Mg replacing Ge (MgGe) in quartz-type GeO₂ (net moment 4 μB in the +2 state and 3 μB in the +1 state, metastable atomic configuration in the +2 and +1 states) was studied in r²SCAN (remark: the same atoms are lower as another defect; one charge would lose its carrier to a band), where its total mass-weighted distortion ΔQ (+2/+1) equals 2.71 amu^½ Å and its largest atomic displacement between the +2 and +1 charge states equals 0.17 Å.